Calculated properties

Compound; System; Theory; ¹³C isotropic hyperfine parameter a_iso [MHz]; b(¹³C) (where A∥ = a + 2b) [MHz]; Spin density integrated over the atom's Voronoi cell [electrons]; Local s-channel spin population (PAW-sphere projection) [electrons]; PAW-sphere p spin population of the atom [electrons]
diamond (carbon); N_C–N_C complex, charge +1, spin 1/2, about D3d symmetry, nucleus: C with 1 N at 1.48 Å and 3 C at 1.53 to 1.55 Å, 1.48 Å from the atom with the most spin, mean of 6 alike; HSE06; -13.2; 1.29; -0.005; -0.002; -0.009